With DFT-LDA, we obtain for a phosphorus substitutional on nitrogen (next to 3 In, 2 Sc and 1 Y) in Y2ScInN4 [Pmm2] (sublattice concentration 1/16) (remark: doubtful: it includes the strain energy of another functional's geometry) a substitution energy of 2.2 eV.

With DFT (PBEsol), we obtain for filled beta-Mn-type Mo3Pt2N a volume of 13 Å³/atom.